{"compound": "Si(111), with one H on each top Si atom", "system": "etch step (*Si)SiH3 → *SiH + SiH2(g) (SiH2 leaving), 1.15 nm² cell", "method": "HSE06-D3(BJ)//r2SCAN+rVV10", "remark": "r2SCAN+rVV10 missed its lab check on desorption; a structure isn't fully relaxed", "energy of reaction with the products at infinite separation [eV]": 3.06}
{"compound": "α-cristobalite SiO₂(101) slab with 4.9 single Si–OH groups per square nanometer of surface", "system": "reaction O-SiHMe2* + H → O-SiMe2* + H2 (hydrogen abstraction by a radical; following O-H* + SiH2Me2 → O-SiHMe2* + H2; the grafted Si is bonded to one O of the surface), periodic cell with a 1.63 nm² cross section", "method": "RPBE//r2SCAN+rVV10", "remark": "not checked against measurements", "E(separated products) − E(separated reactants) [eV]": -0.64, "reaction energy from isolated reactants to adsorbed products (before desorption) [eV]": -0.63, "ΔE for desorption of the volatile product [eV]": 0.00}